Calculated properties

Within RPBE, pseudomorphic V/c-TaN(100) with a clean substrate surface (remark: the same calculation in r2SCAN+rVV10 missed its lab check on wetting; depends on the slab's thickness, as the crystal is unstable; a layer relaxed to another structure in this method; includes a change of the substrate itself; a soft, vacancy-free slab, unlike the real crystal) is found to have an energy per atom to add monolayer 2 from the unstrained bulk metal of -0.52 eV.
Within rev-vdW-DF2, SiH$_{2}$CH$_{3}$ adsorbed on the Co/Si-terminated (100) surface of CoSi precovered with 3.2 Me-amd per nm² (1.56 nm² cell, Me-amd: N,N'-dimethylacetamidinate) (remark: this method missed its lab check on clean surfaces; the layer has a lower arrangement that the search missed; the clean surface's cell may differ in width) is found to have a change in adsorption energy from the clean surface (positive if weaker) of 0.94 eV.